Compound, Symmetry, Functional, Calculated bandgap [eV]
Bi2Sb2STe5, P2/m, HSE06+D3, 0.48